| compound | symmetry | case | theory | remark | result |
|---|---|---|---|---|---|
| non-crystalline Ga2O3 | - | Ga atom (neighbours O at 1.87, 1.87, 1.93, 1.96 and 2.09 Å; nearest metal Ga at 2.96 Å; 4.58 Å from the defect) at an O vacancy holding one H (charge 0; as H on metal; the missing O was bonded to 3 Ga; nearest metals Ga at 1.8 Å, Ga at 2.0 Å, Ga at 2.2 Å, Ga at 3.2 Å and Ga at 3.3 Å) | LAK on r2SCAN geometries | a learned potential made the glass; this form is never the stable one in HSE06 | s-orbital spin population in the atom's PAW sphere 0.002 electrons; p spin population ρp inside the atom's PAW sphere 0.000 electrons; atomic d spin population ρd within the PAW radius 0.001 electrons |
| C11b-MoSi2(110)/C (2.8 nm⁻²)/C11b-MoSi2(110) stack | - | stack given from the bottom upwards, close-packed rows aligned | LAK + Landauer transport | the same calculation in r2SCAN missed its lab check on sharp joins of pure metals; an idealized interface; sensitive to the cell, as the crystal has few channels | RA product 4.84 fΩ m²; mean electron reflection probability 33.5 %; Landauer–Büttiker conductance per unit area 0.06926 ×10¹⁵ S/m² |
| isolated neutral Si–Ge atom pair | - | collision treated classically, repulsive wall only, lowest state found, as a function of relative translational energy | scalar-relativistic r2SCAN | not checked against measurements | momentum-transport cross section for collisions at 100 eV 3.12 Å²; momentum-transport cross section for collisions at 300 eV 1.83 Å²; momentum-transport cross section for collisions at 1000 eV 0.940 Å²; momentum-transport cross section for collisions at 3000 eV 0.436 Å² |
| single Au adatom on uncoated GaN(10-10) | - | - | transition-state theory on rev-vdW-DF2 with r2SCAN+rVV10's prefactor | the same calculation in r2SCAN+rVV10 missed its lab check on barriers | k_hop,2 per path, second-easiest direction (T = 25 °C) 28 s⁻¹; k_hop,2 per path, second-easiest direction (T = 100 °C) 4800 s⁻¹; k_hop,2 per path, second-easiest direction (T = 250 °C) 1.7e+06 s⁻¹; k_hop,2 per path, second-easiest direction (T = 400 °C) 4.5e+07 s⁻¹ |
| β-Si3N4(0001) with 6.0 surface NH2 and 6.0 surface NH species per square nanometre | - | reaction N-MoCl4* + NH3 + NH3 → N-MoCl3(NH2)* + NH3·HCl (co-reactant's ligand exchange; following N-H* + MoCl5 → N-MoCl4* + HCl; the grafted Mo is bonded to one N of the surface; one surface proton has also moved), cell cross-section 1.50 nm² parallel to the surface | transition-state theory on HSE06-D3(BJ)//r2SCAN+rVV10 | r2SCAN+rVV10 missed its lab check on barriers; the products lie above the transition state; the saddle may be that of another motion | log10 k (s⁻¹) for barrier crossing from the adsorbed state, 100 °C -0.8; log10 k (s⁻¹) for barrier crossing from the adsorbed state, 200 °C 1.8; log10 k (s⁻¹) for barrier crossing from the adsorbed state, 300 °C 3.5; log10 k (s⁻¹) for barrier crossing from the adsorbed state, 400 °C 4.7 |
| the gas-phase reaction TaCl4(OSiH3) → TaCl4 + OSiH3 | - | - | PBE0-D3(BJ) | - | Ta-O bond distance to the departing ligand in the reactant complex 1.831 Å; overall Wiberg-Mayer bond order between the leaving ligand and the rest of the complex 1.14; reciprocal of the compliance constant of the bond that breaks 470 N/m; Q_Bader(L), L = leaving ligand, reactant geometry -0.49 e; De to unrelaxed fragments 546 kJ/mol |
| vacuum-separated ZrO2 (100) slab containing 4 cation planes and constructed from the non-centrosymmetric orthorhombic structure (space group Pca2_1) | - | polar axis along c, 2 O per surface replaced by 2 F each, per 26 Å² cell | HSE06 on r2SCAN+rVV10 geometries | not checked against measurements | γ_surf (mean of both faces, relative to the crystal and free HF and H2O at 0 K) -1.10 J/m2; energy with respect to the bulk monoclinic (P21/c) phase and isolated HF and H2O molecules at 0 K -381.0 meV per cation; total energy of the corresponding bulk phase relative to the bulk m-phase (P21/c) 62.7 meV per cation; oxygen-to-fluorine substitution energy of the bare film per O replaced by 2 F (reactant HF, byproduct H2O, negative if favorable) -2.295 eV; absolute vacuum-level difference between the two surfaces 0.00 eV; Δ(E_vac − E_VBM) relative to the bare film (bulk VBM, mean of the two faces) 1.61 eV |
| the reaction cyclo[CH2CH2CH2CH2CH2CH2CH2CH]* → cyclo[CH2CH2CH2CH2CH2CH2CHCH]* + H* on Ir(211) | - | - | r2SCAN+rVV10//rev-vdW-DF2 | not checked against measurements | energy of reaction with all species adsorbed separately -0.97 eV |
| Pca2₁ ZrO2:N (3.12% anion-site substitution, 1.56% of O sites vacant for charge compensation) | - | Zr32O61N2 supercell, +2% biaxial strain in the (111) film plane | r2SCAN+rVV10 | not checked against measurements | tr(ε^S)/3 (static, relative) 27.5; out-of-plane static relative permittivity of the film, strain-clamped 27.1; ⟨ε∞⟩ 5.13; static dielectric tensor component ε11 at fixed strain, with 1 along the long axis a 22.6; κ along b (static, fixed strain) 28.9; polar-axis (c) static dielectric constant, strain-clamped 31.0 |
| one Rh atom on free-standing monolayer h-BN with a single N vacancy | - | - | r2SCAN+rVV10 | not checked against measurements; leaving the opening costs more | energy barrier for penetration through the sheet from above, measured from the landing site 4.13 eV; Ea for penetration of the sheet from below, from the landing site 4.13 eV |
| gaseous PtS | - | name: platinum monosulfide | ωB97M-V//ωB97X-D3(BJ) | - | Pt(5d) character of the hole left by vertical ionisation 43 %; Pt(6s) character of the hole left by vertical ionisation 38 %; S(3p) character of the hole left by vertical ionisation 18 %; root-mean-square orbital radius r_rms of the electron removed by vertical ionization 1.5 Å |
| disordered RuO2 layer on Ru(0001), with 3.8 OH per nm² (a model of ruthenium's native oxide) | - | HfCl4 adsorbed on a full inhibitor layer of aniline (bound by aniline + OH* → C6H6N* + H2O; 3.8 per nm²), 1.57 nm² cell | r2SCAN+rVV10 | one patch of a glass that a learned potential made | nearest-neighbor distance from the molecule's Hf to inhibitor C 2.77 Å; height of the precursor's Hf relative to the undisturbed layer's topmost non-H atom 0.6 Å; q_Bader of the adsorbed molecule -0.08 e |
| amorphous indium gallium zinc oxide with an atomic ratio of In:Ga:Zn = 2:1:3 | - | Zn atom (bonded to 4 O; 3.46 Å from the defect) at an O vacancy holding two H (charge +2; as one H on metal and a hydroxyl; the missing O was bonded to 1 In and 2 Zn; nearest metals Zn at 1.9 Å, In at 2.2 Å, Zn at 2.4 Å, In at 3.1 Å and Zn at 3.6 Å) | LAK on r2SCAN geometries | such values missed their lab check; a learned potential made the glass | ⁶⁷Zn quadrupolar coupling constant C_Q 17.8 MHz |
| BaPtIn2 | Cmcm | at the r2SCAN equilibrium geometry, lattice constants ordered a < c < b | r2SCAN | - | ⟨vF⟩ 6.34 ×10⁵ m/s |
| the aqueous equilibrium [Si(OH)4] + C6H5NO2 ⇌ [Si(C6H4NO2)(OH)3] + H2O | - | ligand, in any protonation state: picolinate | DLPNO-CCSD(T)/CBS//B3LYP-D4 plus ωB97M-V/SMD solvation with no outer waters | not checked against measurements, and ωB97M-V/SMD's mean absolute error on binding constants is 8.1 log units | log Keq at 25 °C -3.4 |
| gaseous YCl3(OH2) | - | name: aquatrichloroyttrium | B2GP-PLYP-D3(BJ)//ωB97X-D3(BJ) | not checked against measurements | VIE 11.13 eV; adiabatic ionization energy 10.02 eV; vertical electron affinity 0.52 eV; AEA 0.77 eV; VDE (anion) 1.44 eV |
| CaPb3 | Pm-3m | r2SCAN structure | r2SCAN | the lattice has imaginary phonons at 295 K in one or more functionals | ρ₀λ figure of merit in the constant-mean-free-path approximation 23.2 ×10⁻¹⁶ Ω m² |
| tricarbonyl(1,3-cyclohexadiene)ruthenium adsorbed on bare α-MoO3(010) | - | adsorbed without dissociation, 0.77/nm² | r2SCAN+rVV10 | the gap nearly closes, so it's sensitive to the cell and method | shortest nonbonded O···Mo distance between adsorbate O and surface Mo 3.62 Å; largest change in d(Ru–C) from the free to the adsorbed molecule 0.026 Å |
| amorphous HfO2 with 6.7 OH per 100 Å² of surface | - | reaction O-H* + Hf(NMe2)4 → O-Hf(NMe2)3* + HNMe2 (Hf(NMe2)4 = tetrakis(dimethylamido)hafnium) at a full inhibitor layer of butylphosphonic acid (bound by BuPO3H2 + OH* → PC4H10O3* + H2O; 3.3 per nm²), A = 1.19 nm², P = 10 Pa | transition-state theory on HSE06-D3(BJ)//r2SCAN+rVV10 | not checked against measurements; from a constrained structure, not a true saddle; one patch of a glass that a learned potential made; with estimated vibrations | log10(r_net / s⁻¹) per site at 150 °C, competing reactions neglected -27.0; log10(r_net / s⁻¹) per site at 250 °C, competing reactions neglected -23.3; log10(r_net / s⁻¹) per site at 350 °C, competing reactions neglected -20.7 |
| dissociation of adsorbed H2 into 2 H adatoms on Mo(110) with CO preadsorbed at 7.1 nm⁻² | - | 1.12 nm² of surface per periodic cell | rev-vdW-DF2 | - | transition-state H–H bond length for the bond being broken 1.09 Å; transition-state imaginary-mode wavenumber with immobile slab atoms, sign dropped 863 1/cm; net Bader charge of the adsorbate at the transition state -0.29 e; ZPVE correction to the forward barrier height -0.10 eV |
| gas-phase reaction Ta(NtBu)H(NMe2)2 → Ta(NtBu)(NMe2) + HNMe2 | - | - | ωB97M-V//PBE0-D3(BJ) | not checked against measurements; the saddle lies below the separated products | enthalpy of activation at 298 K (one step) 248.4 kJ/mol; one-step Gibbs energy of the transition state relative to the reactants at 298 K and 1 bar 249 kJ/mol; one-step Gibbs energy of the transition state relative to the reactants at 500 K and 1 bar 251 kJ/mol; one-step Gibbs energy of the transition state relative to the reactants at 700 K and 1 bar 253 kJ/mol |
| amorphous indium gallium zinc oxide with an atomic ratio of In:Ga:Zn = 1:3:2 | - | In atom (bonded to 5 O; 2.56 Å from the defect) at interstitial H (charge +1; as a hydroxyl; nearest metals Zn at 2.4 Å, Zn at 2.5 Å, In at 2.6 Å, Ga at 2.6 Å and In at 2.7 Å) | HSE06 on r2SCAN geometries | such values missed their lab check, which had only other elements; a learned potential made the glass | quadrupole coupling constant C_Q of ¹¹⁵In 238 MHz |
| Pd_3 cluster adsorbed on the α-cristobalite SiO2(101) surface at a coverage of 4.9 single silanols/nm² | - | lowest-energy geometry found, no chemical reaction with the support | PBEsol | the same calculation in r2SCAN+rVV10 missed its lab check; rests on an intact structure that is metastable against reacting with the surface; a cluster changed between flat and heaped in this method; the flat form isn't level | average adatom–adatom binding energy per atom of the cluster, isolated-adatom reference (positive = attractive) 0.38 eV; energy cost of splitting off one atom as an isolated adatom 0.75 eV; E/atom above the bulk metal 2.47 eV; per-atom atomisation energy of the adsorbed cluster into gas-phase atoms, leaving the clean slab 1.98 eV |
| the Σ29 (423)[11-2] symmetric tilt grain boundary in diamond-cubic C | - | - | HSE06 | not checked against measurements; may not be converged | work of separation per unit area 8.69 J/m2 |
| wurtzite-type Al0.67Sc0.33N with lanthanum substituted on 16.7% of the cation sites | - | 0 GPa, Al24Sc16La8N48 quasirandom supercell, single configuration, one polar domain | HSE06 | not checked against measurements | e33 2.10 C/m2; e31 -0.70 C/m2; e15 -0.47 C/m2; thin-film piezoelectric stress constant e31,f (clamped) -1.93 C/m2 |
| clean MgO(100) | - | surface O atom (bonded to 5 Mg, and to C of the adsorbate; 0.1 Å above the adsorbate-free surface's top heavy atom) beside intact adsorbed CF2, adsorption density 0.71 nm⁻² | HSE06 ΔSCF on r2SCAN+rVV10 geometries | its lab check passed, but had no case like this; at best metastable, as a reacted form is lower | O 1s core-level binding energy (CLBE, from the surface's pre-adsorption vacuum level, aligned to one measured peak) 536.22 eV; ΔEB(O 1s) relative to the substrate line 2.52 eV |
| amorphous In-Ga-Zn oxide (In:Ga:Zn = 3:1:2) | - | O atom (bonded to 1 Ga and 2 Zn at 1.79 to 2.05 Å), defect-free, quenched sample 4 | LAK on r2SCAN geometries | such values missed their lab check; a learned potential made the glass | ¹⁷O quadrupole coupling C_Q (eQV_zz/h) -2.10 MHz |
| reaction WCl2(g) + e⁻ → WCl⁺(g) + Cl⁻(g) + e⁻ | - | - | PBE0-D3(BJ)//ωB97X-D3(BJ) | not checked against measurements; a ground state's spin is unsure | reaction threshold energy from thermochemistry at 0 K 8.95 eV |
| the reaction CH3CH2OH* → CH3CH2O* + H* on Rh(111) | - | - | harmonic transition-state theory on optB88-vdW//rev-vdW-DF2 | the same calculation in rev-vdW-DF2 missed its lab check on barriers | log10 of the rate constant of the forward reaction in s⁻¹ at 200 °C 6.0; log10 of the rate constant of the forward reaction in s⁻¹ at 300 °C 7.2; log10 of the rate constant of the forward reaction in s⁻¹ at 400 °C 8.0; log10 kb (s⁻¹ per site, unit coverages) at 300 °C 5.0; log10 of the reaction probability per gas-surface collision at 300 °C -2.4 |
| monoclinic (P21/c) Hf0.5Zr0.5O2 with Ca on 3.12% of the cation sites and compensating vacancies on 1.56% of the O sites | - | clamped to the polar phase's (111) plane at -1% biaxial strain, in its own lowest orientation, one quasi-random Zr16Hf15CaO63 cell | PBEsol | not checked against measurements; the monoclinic phase is strongly distorted | total energy difference with respect to the Pca2_1 ferroelectric film 25.6 meV per formula unit |
| gas-phase reaction In(iBu)3 → InH(iBu)2 + Me2C=CH2 | - | - | ωB97M(2)//PBE0-D3(BJ) | not checked against measurements | enthalpy of activation at 298 K (one step) 125.2 kJ/mol |
| first intermediate in the aqueous cleavage of the Si-C bond of Si(CH2SiH3)2(OH)-CH2SiH3 (a cluster model of SiC or SiCO) by HF | - | 3 further explicit waters, etchant at 1 mol/L, dissociative path; at this point: with the bond whole | ωB97M-V/SMD//B3LYP-D4 | - | Wiberg bond index of the Si–C bond to the leaving group 0.16; IAO atomic charge at the Si centre 1.69 e; intrinsic atomic orbital (IAO) charge of the departing carbon -0.92 e |